First-principles data

At the transition-state theory on rev-vdW-DF2//r2SCAN+rVV10 level, the reaction PH3(g) → PH2* + H* (dissociative adsorption) at the two atoms of one dimer (bare Si and bare Si) on biaxially strained (+1.5%) clean Si(001)-(2×1) (2.44 nm² supercell) (remark: r2SCAN+rVV10 missed its lab check on barriers) shows a base-10 logarithm of the per-site rate (s⁻¹, per free site) of barrier crossing from the gas at 1 Torr and 800 °C of 4.5, a base-10 logarithm of the per-site rate (s⁻¹, per free site) of barrier crossing from the gas at 1 Torr and 1000 °C of 4.2, a log10 of the rate coefficient in s⁻¹ for crossing the barrier out of the adsorbed state at 400 °C of 8.3, a log10 of the rate coefficient in s⁻¹ for crossing the barrier out of the adsorbed state at 600 °C of 9.3, a log10 of the rate coefficient in s⁻¹ for crossing the barrier out of the adsorbed state at 800 °C of 9.9 and a log10 of the rate coefficient in s⁻¹ for crossing the barrier out of the adsorbed state at 1000 °C of 10.3.
According to transition-state theory on RPBE//r2SCAN+rVV10, the etch step (*O)2(*S)SiF + HF(g) → (*O)(*S)SiF2 + *OH (HF breaking the Si-O back bond; S in place of one of the site's O neighbours) on α-cristobalite SiO₂(101) with 4.9 single Si-OH groups per nm² (1.63 nm² supercell) (remark: r2SCAN+rVV10 missed its lab check on barriers) has a log10 of the rate per empty site in s⁻¹ for gas-phase reactant at 1 Torr crossing the barrier at 25 °C of -19.0, a log10 of the rate per empty site in s⁻¹ for gas-phase reactant at 1 Torr crossing the barrier at 250 °C of -9.9, a log10 of the rate per empty site in s⁻¹ for gas-phase reactant at 1 Torr crossing the barrier at 600 °C of -4.9, a log10 of the unimolecular rate constant in s⁻¹ at 25 °C, adsorbed state to transition state of -15.0, a log10 of the unimolecular rate constant in s⁻¹ at 250 °C, adsorbed state to transition state of -3.2 and a log10 of the unimolecular rate constant in s⁻¹ at 600 °C, adsorbed state to transition state of 3.1.